DFT results

Compound & Symmetry & Case & Theory & Remark & Surface energy [J/m^2] \\
\hline
In5As3Sb2 & C2/m & (001) surface, 13.1 Å film & DFT-HSE06 & doubtful: it includes the strain energy of another functional's geometry & 0.26 \\
W$_{3}$Cr$_{2}$(110) surface & P4/mmm & 4.3 Å film & DFT-r2SCAN & - & 3.33 \\
Ca2LaIr & Pnma & (100) surface, 7.5 Å film & PET-MAD-S 1.6 (machine-learned potential) & - & 0.74 \\
Li$_{2}$NbVSe$_{4}$(11-20) surface & P-6m2 & 6.8 Å film & vdW-DF3-opt1 & doubtful: it includes the strain energy of another functional's geometry & 1.24 \\
Zr$_{3}$Ir$_{2}$RhGa$_{3}$(10-10) surface & P-62m & 12.4 Å film & DFT-r2SCAN & - & 2.19 \\
HfZrO(11-20) surface & P3m1 & 4.8 Å film & vdW-DF2 & doubtful: it includes the strain energy of another functional's geometry & 1.65 \\
TaCuZn$_{2}$(110) surface & P4mm & 5.9 Å film & HISS+SOC & doubtful: it includes the strain energy of another functional's geometry & 1.96 \\
Fr$_{2}$PdBr$_{6}$(111) surface & Fm-3m & 6.2 Å film & PET-MAD-S 1.6+D3(BJ) (machine-learned potential) & - & 0.21 \\
Ta$_{3}$C$_{2}$(11-20) surface & R-3m & 9.4 Å film & DFT-r2SCAN & - & 3.64 \\
CuZnGaSe$_{3}$(010) surface & Cm & 4.0 Å film & DFT (LDA) & doubtful: it includes the strain energy of another functional's geometry & 0.49 \\
La2CuSi2 & C2/m & (010) surface, 4.2 Å film & DFT-PBEsol & - & 1.29 \\
FePdSb$_{4}$(001) surface & P2$_{1}$/c & 12.8 Å film & DFT-HSE06 & doubtful: it includes the strain energy of another functional's geometry & 0.51 \\
KNaPdS$_{2}$(010) surface & Cmc2$_{1}$ & 22.0 Å film & r2SCAN-L & doubtful: it includes the strain energy of another functional's geometry & 0.56 \\
Y5CS5 & C2/m & (100) surface, 5.7 Å film & DFT-PBEsol & - & 1.47 \\
Sr$_{5}$AgZn$_{4}$(110) surface & P4/mmm & 5.4 Å film & PET-OMAD-S (machine-learned potential) & - & 0.42 \\
SrCuBi & R3m & (11-20) surface, 9.1 Å film & DFT-r2SCAN & - & 0.68 \\